Calculated properties

gaseous RhCp(vtms)(CO), name: carbonyl(cyclopentadienyl)(vinyltrimethylsilane)rhodium
functional: binary-encounter-Bethe (BEB) theory on G0W0 levels//ωB97X-D3(BJ)
remark: not checked against measurements
total electron impact ionisation cross-section at 8 eV: 0.133 Å²
total electron impact ionisation cross-section at 10 eV: 1.13 Å²
total electron impact ionisation cross-section at 12 eV: 3.20 Å²
total electron impact ionisation cross-section at 15 eV: 7.47 Å²
total electron impact ionisation cross-section at 20 eV: 16.4 Å²
total electron impact ionisation cross-section at 30 eV: 29.0 Å²

gaseous TeMePh, name: methyl(phenyl)tellurium
functional: binary-encounter-Bethe (BEB) theory on Hartree-Fock orbitals with an ωB97M-V threshold
remark: not checked against measurements
total electron impact ionisation cross-section at 8 eV: 0.192 Å²
total electron impact ionisation cross-section at 10 eV: 1.08 Å²
total electron impact ionisation cross-section at 12 eV: 2.55 Å²
total electron impact ionisation cross-section at 15 eV: 4.99 Å²
total electron impact ionisation cross-section at 20 eV: 9.31 Å²
total electron impact ionisation cross-section at 30 eV: 15.4 Å²

gaseous CoCp(CO)(SMe2), name: carbonyl(cyclopentadienyl)(dimethyl sulfide)cobalt
functional: binary-encounter-Bethe (BEB) theory on G0W0 levels//ωB97X-D3(BJ)
remark: not checked against measurements; a ground state's spin is unsure
total electron impact ionisation cross-section at 8 eV: 0.449 Å²
total electron impact ionisation cross-section at 10 eV: 1.42 Å²
total electron impact ionisation cross-section at 12 eV: 2.67 Å²
total electron impact ionisation cross-section at 15 eV: 5.30 Å²
total electron impact ionisation cross-section at 20 eV: 11.2 Å²
total electron impact ionisation cross-section at 30 eV: 20.2 Å²

gaseous HfS, name: hafnium monosulfide
functional: binary-encounter-Bethe (BEB) theory on G0W0 levels//ωB97X-D3(BJ)
remark: not checked against measurements
total electron impact ionisation cross-section at 8 eV: 0.157 Å²
total electron impact ionisation cross-section at 10 eV: 1.09 Å²
total electron impact ionisation cross-section at 12 eV: 2.78 Å²
total electron impact ionisation cross-section at 15 eV: 4.96 Å²
total electron impact ionisation cross-section at 20 eV: 7.38 Å²
total electron impact ionisation cross-section at 30 eV: 9.82 Å²